Simulation summary

[hybrid DFT (HSE06)] ZrSn2PtSe8 (C2), atomically thin sheet, 1 layer: ionisation energy = 6.36 eV
[HSE12s] CaCoNi2Ga4 (R-3m), (11-20) face, 10.0 Å film: E_vac − E_F = 4.23 eV
[DFT (r2SCAN)] Sc2Au4ZnGa (R-3m), (11-20) face, 6.9 Å film: E_vac − E_F = 4.13 eV
[TPSS] Sc2CSe (R3m), (11-20) face, 5.6 Å film: electron affinity (EA) = 2.71 eV
[rVV10] Li2PtBr6 (P-31m) (remark: without LO-TO splitting): highest optical phonon frequency at Γ = 267 cm-1
[DFT (r2SCAN)] In2B2As3Sb (Cm): formation energy per atom = 0.10 eV atom⁻¹
[HSE12s] SbSeCl (P2_1/m), atomically thin sheet, 1 layer: electron affinity (EA) = 4.86 eV
[PBEsol+SOC] YCo2P2 (P4/nmm), (100) face, 3.9 Å film: mean density of states in a window of roughly ±0.2 eV centred on E_F = 0.701 states/eV per atom, max. atomic spin moment m_s = 0.788 Bohr magnetons, largest orbital moment magnitude on any atom = 0.036 Bohr magnetons
[r2SCAN+rVV10] Ge2As2Te5 (P-3m1): cell parameter a = 4.112 Å, c-axis lattice parameter = 16.82 Å; vs observed: a = 4.084, c = 17.01 Å (trigonal)
[DFT (PBEsol)] Au8Al (C2/m), neutral Au vacancy defect (site 3 of 3), 27-atom cell: mean outward relaxation of the nearest neighbours around the defect = -0.083 Å, largest displacement of a host atom = 0.235 Å
[DFT (r2SCAN)] GaAl4BP6 (Cm): average volume per atom = 18.9 Å³ per atom
[DFT (r2SCAN)] FeCo4Ni4 (I4/mmm), (001) face, 3.5 Å film: nearest-neighbor distance averaged over all atoms = 2.406 Å, film thickness t from the outermost nuclear positions = 1.812 Å, min. internuclear distance = 2.396 Å